Calculated properties

a-InGaZnO4 model prepared by cooling at 270 K/ps, H atom (of a hydroxyl; nearest O at 0.982 and 1.72 Å; its O has Ga at 1.96 Å (which has 5 O), Ga at 1.99 Å (5 O)) at interstitial H (charge -1; as a hydroxyl; nearest metals Ga at 2.6 Å, Zn at 2.6 Å, Ga at 2.7 Å, Zn at 2.7 Å and In at 3.0 Å) | DFT-r2SCAN (remark: such values missed their lab check, which had only other elements; a learned potential made the glass; it may ionize in a larger cell; metals trap two of the electrons, and in HSE06 such forms are almost never as stable as charge +1; includes a lasting rearrangement of the glass) | quadrupole coupling C_Q of ²H: 0.237 MHz | field-gradient asymmetry η: 0.01
surface decomposition of C2H4* to CH2CH* + H* on the Si termination of tetragonal-phase WSi2(112) | RPBE//rev-vdW-DF2 (remark: not checked against measurements) | reaction energy (each species adsorbed separately): 0.17 eV
amorphous In-Ga-Zn-O (In:Ga:Zn = 1:1:4), O atom (bonded to 4 Zn; 3.66 Å from the defect) at an O vacancy (charge +2; the missing O was bonded to 1 Ga and 3 Zn; nearest metals Zn at 2.2 Å, Zn at 2.4 Å, Ga at 2.4 Å, Zn at 2.6 Å and Ga at 3.1 Å) | HSE06 on r2SCAN geometries (remark: such values missed their lab check; a learned potential made the glass) | quadrupole coupling C_Q of ¹⁷O: 3.02 MHz
a regular Hf-O bond near the interface of amorphous HfO2 on amorphous In3GaZn2O8, 1.7 Å into the amorphous HfO2 from interface 2, total charge 0, reaction: Hf-O + H2 → Hf-H + H-O | DFT-r2SCAN (remark: one path at one site in one model; only H's modes are counted; not checked against measurements) | zero-point correction to the forward barrier (with hydrogen): -0.032 eV | zero-point correction to the forward barrier (with deuterium): -0.023 eV | zero-point correction to the reverse barrier (with hydrogen): -0.121 eV | zero-point correction to the reverse barrier (with deuterium): -0.086 eV | zero-point correction to the reaction energy (with hydrogen): 0.089 eV | zero-point correction to the reaction energy (with deuterium): 0.063 eV
amorphous In-Ga-Zn-O (In:Ga:Zn = 1:2:1), O atom (neighbours Ga at 1.82 Å (which has 4 O), In at 2.06 Å (4 O), In at 2.24 Å (5 O); 3.21 Å from the defect) at an O vacancy (charge +2; the missing O was bonded to 2 Ga and 1 Zn; nearest metals Zn at 2.1 Å, Ga at 2.7 Å, Ga at 2.9 Å, Ga at 3.3 Å and Ga at 3.3 Å), 1 eV broadening, energies calibrated against the measured ZnO peak | r2SCAN with half a core hole (remark: such values missed their lab check; a learned potential made the glass; includes a lasting rearrangement of the glass) | onset of the O K-edge absorption (where the cross-section reaches 0.25 Mb): 531.66 eV | centroid of the O K-edge absorption (over 528 to 548 eV): 538.80 eV | peak energy of the O K-edge absorption (1st of 2 peaks): 532.8 eV | peak energy of the O K-edge absorption (2nd of 2 peaks): 538.3 eV
monoclinic (P21/c) Hf0.5Zr0.5O2 with La on 6.25% of the cation sites, Ge on 3.12% of the cation sites and compensating vacancies on 1.56% of the O sites, stress-free, one quasi-random Zr15Hf14La2GeO63 cell | r2SCAN+rVV10 (remark: not checked against measurements) | mean optical permittivity: 4.70
Langmuir–Hinshelwood step TaI* + H* → Ta* + HI* on Al-terminated Al3Ta(110) | harmonic transition-state theory on r2SCAN+rVV10//rev-vdW-DF2 (remark: the same calculation in rev-vdW-DF2 missed its lab check on barriers) | log10 of the backward rate constant in s⁻¹ (300 °C, per site at unit coverages): 12.8
wurtzite BeO [P63mc, hexagonal], hydrogen–hydrogen complex (H_{i}–H_{i}), lowest-energy structure taken separately for each charge | DFT-HSE06 (remark: the pair may not be bound; not checked against measurements) | lowest principal value of the elastic dipole (positive if it expands the crystal) (charge +2, Fermi level at the valence band top): 6.0 eV | middle principal value of the elastic dipole (positive if it expands the crystal) (charge +2, Fermi level at the valence band top): 8.0 eV | highest principal value of the elastic dipole (positive if it expands the crystal) (charge +2, Fermi level at the valence band top): 23.8 eV
bixbyite In2O3, fluorine–magnesium complex (F_{O}–Mg_{In}), q = +1, S = 1/2, 6-fold coordinated In site with a mean O–In distance of 2.18 Å, approximate C1 symmetry | DFT-HSE06 | net spin on all the F atoms: 0.00 electrons | net spin on all the In atoms: -0.03 electrons | net spin on all the Mg atoms: 0.00 electrons | net spin on all the O atoms: 1.03 electrons
RuO4 adsorbed on the Ru (10-11) facet | detailed balance with unit sticking on RPBE//rev-vdW-DF2 (remark: the same calculation in rev-vdW-DF2 missed its lab check on binding energies; some starts fell apart, so it may be short-lived) | log10 of the desorption rate constant in s⁻¹ (200 °C): -29.3 | log10 of the desorption rate constant in s⁻¹ (300 °C): -21.3 | log10 of the desorption rate constant in s⁻¹ (400 °C): -15.7
clean Mo(110) surface, reaction C2H3O* + H2 → C2H4O + H* at a full inhibitor layer of acetic acid (bound by AcOH → C2H3O* + O* + ½ H2; 3.9 per nm²), surface cell area 1.54 nm², p = 10 Pa | transition-state theory on rev-vdW-DF2//r2SCAN+rVV10 (remark: r2SCAN+rVV10 missed its lab check on layers' densities and losses; the loss may only thin the layer) | log10 of the net rate per site in s⁻¹, ignoring competing reactions (150 °C): -4.8 | log10 of the net rate per site in s⁻¹, ignoring competing reactions (250 °C): -2.5 | log10 of the net rate per site in s⁻¹, ignoring competing reactions (350 °C): -1.1 | log10 of the net rate per site in s⁻¹, ignoring competing reactions (450 °C): -0.3
β-Si3N4 [P63/m], Zn on Si's site, net spin 1 μB at charge +1 and 2 μB at charge 0 | DFT-HSE06 (remark: the spin is unsure; a lower electronic state was found; one vibration describes it poorly; from an extrapolated curve; such barriers missed their lab check, and real ones can be far lower) | Marcus capture barrier (electron capture at charge +1): 0.37 eV | classical capture barrier from the configuration-coordinate curves (hole capture at charge 0): 0.77 eV | Marcus capture barrier (hole capture at charge 0): 0.85 eV
Hf0.25Zr0.75O2 in the polar orthorhombic phase (space group Pca2_1, No. 29) with uncompensated V_O on 3.12% of O sites, stress-free, one Zr24Hf8O62 SQS, homogeneous ferroelectric reversal, oxygen shifting across the cation planes via the Pbcm phase | DFT (LDA) (remark: the same calculation in r2SCAN+rVV10 missed its lab check; real films switch at far lower fields) | intrinsic coercive field from the path's steepest slope (forward): 13.5 MV/cm | intrinsic coercive field from the path's steepest slope (backward): 13.1 MV/cm
S_i within the layer of freestanding monolayer MoS2 (2H phase) under a biaxial compressive strain of 2% | DFT-HSE06 (remark: the same atoms are lower as another defect; such values missed their lab check) | transition level above valence band (+2/+1): -0.33 eV | transition level below conduction band (+2/+1): 2.83 eV | transition level relative to the vacuum level (+2/+1): -6.61 eV | transition level above valence band (+1/0): 0.97 eV | transition level below conduction band (+1/0): 1.53 eV | transition level relative to the vacuum level (+1/0): -5.31 eV
zinc blende Al0.67Sc0.33N doped with 8.33% Y on the cation sites, zero pressure, one Al28Sc16Y4N48 SQS | DFT (LDA) (remark: not checked against measurements) | lattice constant a: 4.563 Å
clean Cu(111) surface, reaction [C4H9S]* + Hf(NMe2)4 → NMe2* + [C4H9S]Hf(NMe2)3 (Hf(NMe2)4 = tetrakis(dimethylamido)hafnium) at a full inhibitor layer of butanethiol (bound by BuSH → C4H9S* + ½ H2; 6.1 per nm²), less one molecule per cell,, 1.48 nm² surface unit cell | r2SCAN+rVV10 (remark: not checked against measurements; a surface atom is drawn up, over an unknown barrier; an inhibitor lifts off the surface, over an unknown barrier; from a constrained structure, not a true saddle) | transition-state energy (relative to the separated reactants): 2.81 eV | activation barrier (from the adsorbed state): 3.51 eV